DFT results

One impact of a neutral 25 eV Ar atom on initially clean buckled-dimer Si(100)-p(2×2) with 13.5 F atoms added per nm² (projectile launched perpendicular to the surface, aimed to miss fluorine at height 1.0 Å by 0.72 Å and silicon at depth 0.2 Å by 1.81 Å, 0 K substrate, negative depths lie above the highest host atom) was studied in r2SCAN molecular dynamics (remark: one trajectory, not a mean), where its E_k(slab) after 279.9 fs equals 9.15 eV and its E_k(slab) after 321.3 fs equals 6.76 eV.

Within BEEF-vdW on rev-vdW-DF2 geometries, an ordered monolayer of the phosphonic acid C18H39O3P (R-PO(OH)2 → RPO3H* + H*, R = octadecyl, H* on a surface anion) on clean monoclinic ZrO₂(1̄11) (packing density 4.51 molecules/nm², 2 per supercell) (remark: this kind of calculation missed its lab check; such changes were mostly too negative; a proton has passed between the heads, so the equation gives their average form) is found to have a work function change upon coating (vacuum level shift, no band bending) of -0.94 eV.

a pair of neutral In and Ir atoms in vacuum (state: lowest found, energy reference: free atoms) was studied in scalar-relativistic MP2 (remark: not checked against measurements; lacks spin-orbit coupling, which matters here), where its energy relative to the separated atoms at R = 1.8 Å equals 5.481 eV, its energy relative to the separated atoms at R = 2 Å equals -0.108 eV, its energy relative to the separated atoms at R = 2.2 Å equals -2.353 eV and its energy relative to the separated atoms at R = 2.4 Å equals -2.511 eV.

tetragonal (P42/nmc) Hf₀.₅Zr₀.₅O₂:La with La at a cation-site fraction of 12.5% and compensating V_O at an O-site fraction of 3.12% (on a (111) polar-phase template at 0% epitaxial strain, in its own energetically favored orientation, one Hf₁₄Zr₁₄La₄O₆₂ quasirandom configuration) was studied in DFT (r2SCAN) (remark: the same calculation in r2SCAN+rVV10 missed its lab check; the tetragonal cell is distorted, and is tetragonal only on average), where its tr(ε^S)/3 (static, relative) equals 33.8, its out-of-plane static permittivity at fixed strain, fourfold axis about 55° from the film normal equals 29.3, its minimum principal value of the static relative permittivity tensor at fixed strain equals 27.5, its median principal value of the static relative permittivity tensor, constant strain equals 32.6 and its largest principal static relative permittivity ε^S equals 41.2.

Within HSE06 (relaxed in HSE06), interstitial H in amorphous In-Zn oxide (In:Zn = 5:1) (mean over sites, Fermi level at the conduction band minimum, against ½H2) (remark: a learned potential made the glass; not checked against measurements) is found to have an E_form, charge state +1 of -1.25 eV and a formation energy in charge state -1 (hydride configurations only for charge -1) of 1.48 eV.

Within DFT (r2SCAN), an O atom (bonded to 3 In and 1 Zn; 2.92 Å from the defect) at an O vacancy holding one H (charge -1; as H on metal; the missing O was bonded to 2 Ga and 1 Zn; nearest metals Zn at 1.7 Å, Ga at 1.8 Å, Ga at 2.6 Å, Zn at 2.9 Å and In at 3.2 Å) in amorphous InGaZnO_x (In/Ga/Zn molar ratio 2/1/2) (remark: not checked against measurements; a learned potential made the glass; it may ionize in a larger cell; metals trap two of the electrons, and in HSE06 such forms are almost never as stable as charge +1; includes a lasting rearrangement of the glass; without the cell's charged background, about 0.2 eV higher per unit of positive charge; with the core hole its sign may differ) is found to have an initial-state oxygen 1s core-electron binding energy minus its mean value in the film without defects of 0.13 eV and an O 1s binding energy shift without final-state effects, relative to the same atom in the absence of the defect of -0.02 eV.

A Ga atom (neighbours O at 1.79, 1.83 and 1.88 Å; H at 1.57 Å; nearest metal Ga at 3.00 Å; 1.57 Å from the defect) at interstitial H (charge -1; as H on metal; nearest metals Ga at 1.6 Å, In at 2.3 Å, Zn at 2.7 Å, Ga at 3.0 Å and Ga at 3.0 Å) in InGaZnO₄ (amorphous, low density, 4.75 g/cm³) was studied in DFT (r2SCAN) (remark: not checked against measurements; a learned potential made the glass; usually not the lowest form at this charge; includes a lasting rearrangement of the glass; without the cell's charged background, about 0.2 eV higher per unit of positive charge; with the core hole its sign may differ), where its initial-state gallium 1s core-electron binding energy minus its mean value in the film without defects equals -0.30 eV and its Ga 1s binding energy shift without final-state effects, relative to the same atom in the absence of the defect equals -0.30 eV.

C-site Pd in 4H-silicon carbide (4H polytype, C(h) site, q = +2, no phonon-carrier scattering, defect concentration 1×10²⁰ cm⁻³, directionally averaged) was studied in r2SCAN + T-matrix and Boltzmann transport (remark: this method missed its lab check on dopants that give free carriers; the defect's scattering is probably a little low), where its κ_ph at T = 200 K equals 206 W m-1 K-1, its κ_ph at T = 400 K equals 125 W m-1 K-1 and its κ_ph at T = 600 K equals 91.1 W m-1 K-1.

Within r2SCAN+rVV10, the reaction C2H5O* + H2 → C2H6O + H* at a full inhibitor layer of iodoethane (bound by EtI + H* → C2H5* + HI; 4.5 per nm²) on amorphous Al₂O₃ with 7.2 OH per 100 Å² of surface (1.11 nm² supercell) (remark: one patch of a glass that a learned potential made; the slab has a lower form) is found to have a H–O separation at the saddle point for the bond that forms of 1.20 Å, a H–Al separation at the saddle point for the bond that forms of 1.69 Å, a H-H separation in the transition state, bond broken in the reaction of 1.02 Å, a shorter of the two scissile oxygen–aluminum bond distances at the transition state of 1.88 Å, an oxygen–aluminum distance in the transition state for the longer of the two such bonds broken in the reaction of 2.56 Å and a minimum possible magnitude of the transition state's imaginary frequency of 560 cm-1.

Within r2SCAN+rVV10, MoO2Cl2 adsorbed on a full inhibitor layer of butylamine (bound by BuNH2 → C4H10N* + ½ H2; 5.6 per nm²) on bare TiN(100) surface (1.78 nm² supercell) (remark: it binds more strongly between the inhibitors) is found to have a shortest molybdenum–hydrogen distance, from the molecule to an inhibitor of 2.87 Å, a height of the precursor's Mo relative to the undisturbed layer's topmost non-H atom of 3.0 Å and a net charge of the adsorbed molecule by Bader charge analysis of -0.38 e.

monoclinic La₇Os₄C₉ (space group No. 12) (relaxed using the r2SCAN functional, b the shortest axis and a the longest) was studied in PBEsol + Boltzmann transport with a constant mean free path (remark: not checked against measurements), where its three-axis average of the transverse orbital MR at a field-mean free path product of 100 T nm equals 2.5 %, its three-axis average of the transverse orbital MR at a field-mean free path product of 1000 T nm equals 64 %, its orbital LMR at B × MFP = 100 T nm (mean of three axes) equals 1.2 % and its orbital LMR at B × MFP = 1000 T nm (mean of three axes) equals 34 %.

Within ωB97M-V//ωB97X-D3(BJ), the CHF + I⁺ + 2e⁻ channel in the electron ionization of gas-phase CHFI (remark: not checked against measurements) is found to have a thermodynamic threshold (T = 0 K) of 12.31 eV.

Within harmonic transition-state theory on r2SCAN+rVV10//rev-vdW-DF2, HCOOH(ads) → CHOH(ads) + O(ads) on Ru(0001) at a PhEt precoverage of 1.3 nm⁻² (1.59 nm² cell, PhEt: ethylbenzene) (remark: the same calculation in rev-vdW-DF2 missed its lab check on clean surfaces' barriers; an adsorbed state may be short-lived) is found to have a log10 of the backward rate constant in site⁻¹ s⁻¹ at 300 °C and unit coverages of 3.6.

Y_Hf–V_O complex at the 180° (010) domain wall in orthorhombic Pca2_1 Hf₀.₅Zr₀.₅O₂ (tetragonal distortion in antiphase across a Pbca-like boundary, polar layers not offset, cation planes alternating along the c axis, net charge +1, pair at nonpolar parent coordinates (0, 0, 0) and (0.25, -0.25, -0.25), O site of coordination number 3, 53 Å² of boundary per pair, boundary motion with O traversing the cation plane) was studied in HSE06 on r2SCAN+rVV10 geometries (remark: not checked against measurements), where its domain-wall propagation barrier in the absence of the defect, at equal wall area equals 0.849 eV.

Within ωB97M-V//ωB97X-D3(BJ), gaseous CH2FO⁻ (anion of: fluoromethoxy radical) is found to have a lowest-energy spin multiplicity of 1.

the H-transfer step from adsorbed CH₃N(CH₂)CH₂ to the Mo(110) surface, CH₃N(CH₂)CH₂* → CH₃N(CH)CH₂* + H* was studied in optB88-vdW//rev-vdW-DF2 (remark: not checked against measurements), where its energy change of the surface reaction, each species adsorbed on its own equals -0.37 eV.